Computed values

Task: estimate the DFT-r2SCAN result for BaCaZn10 (space group Pmmm).
Answer: enthalpy of formation -0.2 eV/atom

Task: estimate the DFT-r2SCAN result for Sc4CoBi (space group #15).
Answer: density of states at the Fermi energy including spin-orbit interaction 0.49 per eV per atom

Task: estimate the DFT-r2SCAN result for Bi2ScO4I (space group P4/mmm).
Answer: atomic volume 18 Å³ per atom

Task: estimate the DFT-r2SCAN result for La4Cu2Ag5 (space group #10).
Answer: elastic constant C44 15.9 GPa, elastic constant C55 12.6 GPa, elastic constant C66 20.4 GPa, elastic constant C15 -5.7 GPa, elastic constant C25 0.7 GPa and elastic constant C35 -3.5 GPa